DFT results

Calculations on an O vacancy near the SiO<sub>2</sub>/Si<sub>0.75</sub>Ge<sub>0.25</sub>(001) interface, with Si<sub>0.75</sub>Ge<sub>0.25</sub> strained to Si (5.7 Å into the amorphous SiO2 from interface 1, total charge 0, reaction: Si-Si + HCl → Si-Cl + H-Si) with HSE (remark: one path at one site in one model; an end point may not be fully relaxed; may include a change elsewhere in the stack; not checked against measurements) yield a final-state energy relative to the isolated neutral site and gas-phase HCl of -1.10 eV.